Simulation summary

Q: What does DFT-r2SCAN give for Hf4AlCN4 (I4mm) (on the lattice of Hf4CrCN4)?
A: The density of states within about 0.2 eV of the Fermi level is 0.197 states/eV per atom.

Task: estimate the PET-MAD-S 1.6 (machine-learned potential) result for TiRuRhAl (F-43m, No. 216) (under biaxial strain of -1.2% in the (110) plane).
Answer: energy relative to the unstrained cell 4.857 meV/atom and mean in-plane stress, positive in tension -4.753 GPa

Q: What does TM give for SrGaBi2 (P4/mmm, No. 123)?
A: The volume is 29 Å³/atom.

Task: estimate the r2SCAN+rVV10 result for Cr3AlN2 (P63/mmc, No. 194).
Answer: calculated band gap 0.0 eV

Task: estimate the DFT-PBEsol result for Ag5Al2 (P-1, No. 2).
Answer: lattice constant a 4.828 Å, lattice constant b 4.927 Å, lattice constant c 5.013 Å, density 8.700 g/cm³ and mean distance to the nearest neighbour 2.742 Å

Q: What does DFT-r2SCAN give for Ca4Ni4Si3Ge (R3, No. 146) (in the Ca4Pt4Si3Ge lattice)?
A: The mean distance to the nearest neighbour is 2.514 Å and the mean distance from the Ni site to its 3 nearest neighbours is 2.290 Å.

Q: What does DFT-r2SCAN give for ordered Nb3In0.5Ga0.5 (Pm-3, No. 200) (ε_[111] = +2.4%, uniaxial)?
A: The volume is 18 Å³/atom.

Q: What does r2SCAN+D3(BJ)-ATM give for C8H26Al2N4 (P-1) (-1% biaxial strain in the (001) plane)?
A: The mean electron effective mass is 1.10 m_e.

Q: What does r2SCANh give for ilmenite-type CuVO3 (R-3, No. 148)?
A: The calculated band gap is 1.3 eV.

Task: estimate the DFT (LDA) result for AlNi (C2/m, No. 12).
Answer: density of states within about 0.2 eV of the Fermi level 0.398 states/eV per atom

Q: What does DFT-PBEsol give for NaPbLaBr6 (P3, No. 143)?
A: The bulk modulus is 35 GPa.

Q: What does PET-OMat-S (machine-learned potential) give for KTlBiH (P3m1, No. 156) (in the KInBiH lattice)?
A: The shear modulus (Hill average) is 8.65 GPa, the Young's modulus (Hill average) is 22.42 GPa, the elastic constant C11 is 41.13 GPa, the elastic constant C12 is 19.77 GPa, the elastic constant C13 is 11.85 GPa and the elastic constant C33 is 17.14 GPa.